Simulation summary

clean Re(0001), ordered monolayer of the thiol C10H5F17S (R-SH → RS* + ½ H2, R = 1H,1H,2H,2H-perfluorodecyl), 2.54 molecules per nm², 1 per cell by optB88-vdW on rev-vdW-DF2 geometries (remark: not checked against measurements) -> average reaction energy per adsorbate (uncoated surface and gas as reference, negative = favourable) -2.94 eV
2H-stacked MoS₂ (P63/mmc) in which carbon substitutes for 2.08% of the sulfur atoms (impurity density 7.7×10²⁰ cm⁻³), bulk layered crystal, periodic array of neutral dopants, at the undoped r2SCAN+rVV10 lattice, no spin-orbit coupling by r²SCAN on r²SCAN+rVV10 geometries (remark: not checked against measurements) -> shift with doping of the lowest-lying state of the split conduction band minimum (CBM) 0.042 eV, Bloch spectral weight of the lowest-lying level of the split CB edge 81 %, doping-induced energy shift of the second level from the bottom of the split CB edge manifold 0.309 eV, spectral weight of the second-lowest level of the split conduction band edge 8 %
WS2, recoiling W atom, 2H polytype, bonded to 6 S, 150-atom cell at 0 K, at r2SCAN+rVV10's lattice, kicked along [-0.32 1 -0.68 -0.47], 16° from pointing at a bonded neighbour, on a line that passes 0.7 Å from the S atom 2.3 Å ahead by r²SCAN molecular dynamics (remark: not checked against measurements; from the kinematics of one head-on collision with a free atom) -> threshold H ion energy for any lasting displacement damage 830 eV, threshold He ion energy for any lasting displacement damage 216 eV, threshold B ion energy for any lasting displacement damage 85.8 eV, threshold F ion energy for any lasting displacement damage 53.0 eV, threshold Ar ion energy for any lasting displacement damage 30.7 eV, threshold As ion energy for any lasting displacement damage 21.9 eV
adsorbed HCOOH on rutile SnO₂(110) after fluorination to 4.7 terminal plus 4.7 bridging F per nm², coverage 0.78 per nm², intact by RPBE-D3//r²SCAN+rVV10 (remark: not checked against measurements; depends on the slab's thickness) -> E_ads (negative for stable adsorption) -0.25 eV
amorphous In-Ga-Zn oxide (In:Ga:Zn = 4:2:3), Zn atom (bonded to 4 O; 3.42 Å from the defect) at an O vacancy with one H 2.2 Å away (charge -1; as H on metal; the missing O was bonded to 2 In and 2 Ga; the metals nearest to the vacant site are In at 1.5 Å, Zn at 1.7 Å, In at 2.3 Å, Ga at 2.8 Å and Ga at 3.7 Å) by LAK on r²SCAN geometries (remark: such values missed their lab check; a learned potential made the glass; metals trap two of the electrons, and in HSE06 such forms are almost never as stable as charge +1) -> ⁶⁷Zn NQCC (C_Q) -25.5 MHz
Ge (germanium), substitutional C adjacent to substitutional N, at the measured lattice, charge -2, spin 1/2, about C1 symmetry, nucleus: N with 1 C at 1.24 Å and 1 Ge at 1.86 Å, part of the defect, 4.2 Å from the atom with the most spin by r²SCAN on HSE06 geometries (remark: probably depends on the cell's size) -> local spin population from Voronoi analysis 0.001 electrons
interstitial C at the asymmetric 35.4° grain boundary (1 -4 1)/(-11 -4 5) (Σ27) in fcc Ir, site ranked 47 of 148 from the most stable by a learned potential, 1.06 solute atoms per nm² by RPBE (remark: not checked against measurements) -> binding energy relative to the solute's most stable bulk Ir site, negative when bound -1.04 eV
amorphous indium gallium oxide with an atomic In:Ga ratio of 3:1, Ga atom (bonded to 5 O at 1.86 to 2.03 Å), defect-free, quenched sample 7 by r²SCAN with semicore states (remark: such values missed their lab check; a learned potential made the glass) -> ⁷¹Ga C_Q 26.1 MHz
1T-HfS2 (space group P-3m1), interstitial Co by DD-RSH-CAM (remark: this charge state isn't settled) -> nearest-neighbor Co-S distance (charge state +2) 2.52 Å, nearest-neighbor Co-S distance (charge state +1) 2.51 Å
zinc-blende GaAs (space group F-43m), S on As's site next to a vacancy of As, net spin 0 μB at charge 0 and 1 μB at charge -1 by HSE06 (remark: the same atoms are lower as another defect; it has rearranged away from the named sites; such values missed their lab check) -> Franck–Condon shift d_FC in charge state 0, from the geometry of charge state -1 0.56 eV, Franck–Condon shift d_FC in charge state -1, from the geometry of charge state 0 0.71 eV
OH-terminated α-cristobalite SiO₂(101) with 4.9 single Si-OH groups per nm², band of the antisymmetric Hf-Cl stretch of Cl bonded to Hf (mixed with the torsion of OH bonded to Si; one mode per cell) at the reacting site before the step O-HfCl3* + H2 → O-HfHCl2* + HCl (earlier: HfCl4 binds at O-H and loses Cl as HCl), 1.6 nm² cell by PBEsol (remark: not checked against measurements; less sure, as it couples to atoms that were held) -> integrated IR absorption intensity per cell, polarised along the surface normal 13 km/mol
CH₃OH(ads) on Ru(0001) precovered with cyclopentadienyl (Cp) groups at 1.3 per nm², 1.59 nm² cell by RPBE//rev-vdW-DF2 (remark: the same calculation in rev-vdW-DF2 missed its lab check on clean surfaces) -> adsorption energy (negative values indicate binding) 0.03 eV
H₂O₂* dissociation to OOH* + H* on N(CH₃)₂/Mo(110) with 4.5 N(CH₃)₂ species/nm², 1.12 nm² cell by harmonic transition-state theory on RPBE//rev-vdW-DF2 (remark: the path may rise further; only an estimate, as no saddle converged; further bonds break past the saddle; the reactant is unbound in this method, so this means little) -> log10 k_fwd (s⁻¹) at 200 °C 9.9, log10 k_fwd (s⁻¹) at 300 °C 10.3, log10 k_fwd (s⁻¹) at 400 °C 10.6
monoclinic hafnium oxide, N atom occupying an O lattice site adjacent to the O vacancy, on the O site with 4 Hf neighbours at a mean 2.20 Å and the O site with 3 Hf neighbours at a mean 2.08 Å, net spin 1 μB at charge +2 and 0 μB at charge +1, in a metastable form at charge +2 by HISS + one-dimensional multiphonon theory with HSE06 coupling (remark: one charge is never the lowest (negative U); the host also self-traps holes; such values missed their lab check badly, and real capture can be far faster) -> hole capture cross section by direct multiphonon emission at 300 K for the defect in charge state +1 1.4e-17 cm²
amorphous Ga-Zn oxide (Ga:Zn = 1:1), O atom (bonded to 2 Ga and 1 Zn at 1.85 to 2.01 Å), defect-free, quenched sample 7 by LAK on r²SCAN geometries (remark: such values missed their lab check; a learned potential made the glass; the sign means little, as η is near 1) -> C_Q(¹⁷O) 4.34 MHz
the reaction RhCl3* → RhCl2* + Cl* on Si-terminated MnP-type RhSi(011) (axes b < a < c) precovered with 12.6 Si per nm², 1.58 nm² cell by harmonic transition-state theory on RPBE//rev-vdW-DF2 (remark: the surface itself rearranges; the layer rearranges into a higher form than its reference, and a lower one may exist; it may split as it lands; the search may have missed a lower arrangement of the layer; only an estimate, as no saddle converged; may be too fast, as any rise to the separated fragments isn't counted) -> log10 k_fwd (s⁻¹) at 200 °C 7.4, log10 k_fwd (s⁻¹) at 300 °C 8.2, log10 k_fwd (s⁻¹) at 400 °C 8.8